Computed values

Pt2GaBi (Pmmn), -1% (001) biaxial strain / GGA-PBEsol / atomic volume: 19.4 Å³ per atom